Calculations on Mg diffusion in the Cu bulk with r2SCAN+rVV10 (remark: the same calculation in r2SCAN missed its lab check) yield an energy of substitutional Mg above the most favourable Mg configuration there of 0.00 eV and an energy of the Mg_Cu–V_Cu pair relative to the most stable Mg state there of 1.11 eV.